Calculated properties

- α-cristobalite SiO2(101) slab bearing 4.9 single silanols (≡Si-OH) per square nanometer of surface, gain peak (mostly the O-H stretch of weakly hydrogen-bonded OH bonded to Si) in the infrared difference spectrum (after less before, reacting groups only, field normal to the surface, 20 cm-1 line width) of the step O-HfBr3* + H2O → O-HfBr2(OH)* + HBr (earlier: HfBr4 binds at O-H and loses Br as HBr), 1.6 nm² supercell: r²SCAN+rVV10 (remark: such values missed their lab check in r2SCAN+rVV10; the product may have lower forms) harm. freq. 3663 cm^-1